First-principles data

With HISS, we obtain for Rh on the Ga site in β-gallium oxide in No. 12 (Ga site surrounded by 6 O atoms averaging 2.00 Å away, m_tot(q = +1) = 1 μB, m_tot(q = 0) = 0 μB) (remark: such values missed their lab check) a vertical luminescence energy for conduction-band electron capture, initial defect charge +1 of 2.69 eV and a Franck-Condon photoionization energy for electron release from charge 0 of 4.36 eV.
Calculations on rutile TiO2 with 2 Al for Ti and 1 Mo for Ti in 8 formula units (lowest arrangement found, stress-free, space group Imm2, the ideal rutile cell's axes a ≤ b) with LDA (remark: not checked against measurements; functionals give different space groups; undoped rutile TiO2 comes out much too soft; includes local shifts around the defects) yield an average polar displacement of Ti along a of 0.018 Å and a polar displacement parallel to b averaged over titanium sites of 0.018 Å.
Calculations on the reaction O-Mn(iPr-amd)* + H2O → O-Mn(OH)* + HiPr-amd (co-reactant's ligand exchange; following O-H* + Mn(iPr-amd)2 → O-Mn(iPr-amd)* + HiPr-amd; the grafted Mn is bonded to one O and one OH of the surface; iPr-amd = N,N'-diisopropylacetamidinato) on hydroxylated (101) surface of α-cristobalite SiO2, 4.9 OH nm⁻², all single silanols (1.63 nm² surface cell) with ωB97M-V//r2SCAN+rVV10 (remark: not checked against measurements) yield an energy of adsorption before reaction, with negative values for bound states of -0.76 eV, a reaction energy after desorption of the gaseous product, relative to the separated reactants of 0.67 eV, a ΔE_rxn from the separated reactants to the separated products, at the most favourable site found of 0.55 eV, an E(adsorbed products) − E(separated reactants), before desorption of -1.05 eV and a ΔE_des of the gaseous product of 1.72 eV.
With RPBE//r2SCAN+rVV10, we obtain for the etch step SF6(g) → 6 F (each on 3 Ti) + S (on 3 Ti) (SF6 breaking its S-F bond) on bare TiN(111) with Ti as the outermost layer (0.93 nm² surface cell) (remark: not checked against measurements; r2SCAN+rVV10's magnetism here may be an artefact) a product energy with respect to the separated reactants of -21.76 eV.
Calculations on the reaction AlMe2(OiPr) → AlMe(OiPr)* + Me* (dissociative adsorption) on m-HfO2(-111) surface, adsorbate-free (1.31 nm² supercell) with HSE06-D3(BJ)//r2SCAN+rVV10 (remark: not checked against measurements) yield an energy change on reactant adsorption (adsorbed minus separated) of -3.58 eV and an energy change on forming the product from the separated reactants of -3.32 eV.
Calculations on the gas-phase ligand exchange In(CH3)3 + Si(CH3)3(N(CH3)2) → In(N(CH3)2)(CH3)2 + Si(CH3)4 with ωB97M-V//ωB97X-D3(BJ) (remark: not checked against measurements) yield a 298 K activation enthalpy for the singlet channel measured from the separated-reactant asymptote of 114.4 kJ mol⁻¹.
Calculations on the band of the C-C stretch of CH2 bonded to C and Si (mixed with the C-C stretch of CH3 bonded to C; rock of CH3 bonded to C; the lower in wavenumber of 2 such; one mode per cell) at the reacting site after the step O-H* + Si(nPr)Cl3 → O-Si(nPr)Cl2* + HCl on OH-terminated α-Al2O3(0001) with 15.3 bridging OH nm⁻² (cell area 1.4 nm²) with GGA-PBEsol (remark: not checked against measurements; the product may have lower forms) yield an infrared intensity I_⊥ (per cell, field perpendicular to the surface plane) of 12 km/mol.
Calculations on Sb on Si's site next to Te on Si's site in diamond cubic Si in Fd-3m (net spin 0 μB at charge +3 and 1 μB at charge +2) with HISS (remark: the pair isn't bound at some charges; this method missed its lab check) yield a transition level ε(3+/2+) measured from the VBM of 0.23 eV and a transition level ε(3+/2+) measured down from the CBM of 1.19 eV.
With HISS, we obtain for a threefold-coordinated Ge atom with one dangling bond and three Ge neighbours, near the interface between HfO2 and Ge(001) (0.7 Å into the Ge from interface 2, the lower (001) face of Ge against HfO2, total charge 0, reaction: Ge• + HF → Ge-F + H) (remark: one path at one site in one model; an end point may not be fully relaxed; not checked against measurements) an E(separated products) − E(separated reactants) of 1.00 eV.
With r²SCAN, we obtain for a CuPd(100) slab in No. 221 (relaxed 1×1 slab with Cu and Pd terminations, thickness 17.9 Å, interlayer spacing at the cut 1.49 Å, Cu-terminated side, Pd at a depth of 1.41 Å from the outermost atom) an atomic displacement along the outward surface normal from the bulk-truncated position of 0.02 Å, an in-plane shift Δr_∥ from the bulk lattice site of 0.00 Å, a Bader charge of -0.29 e and a d_min(Pd-Cu) of 2.534 Å.
Calculations on Mo on the Zn site in ordered Mg0.125Zn0.875Se in No. 216 (atomically ordered alloy, substitution at the 4b Wyckoff site, 4 neighbouring Se atoms, average site–Se distance 2.47 Å) with DD-RSH-CAM (remark: less sure for a partly filled d or f shell) yield a transition level ε(2+/+) measured from the VBM of 1.04 eV and a transition level ε(2+/+) measured down from the CBM of 2.17 eV.
With r2SCAN on r2SCAN+rVV10 geometries, we obtain for a Si atom (bonded to 2 N and 2 C) of intact adsorbed SiMe2(NMe2)2 on wurtzite ZnO(10-10) face after fluorination to 11.9 F atoms per nm² (θ = 0.75 nm⁻²) (remark: the surface is metastable, as it has a lower form; a bond of the surface opens) a Bader charge on Si in the ground state of 2.90 e, a Bader charge on core-ionised Si, counting the hole's positive charge of 2.30 e and a number of electrons gained by the adsorbate on core-hole formation from Bader analysis, which overestimates the charge transfer of 0.11.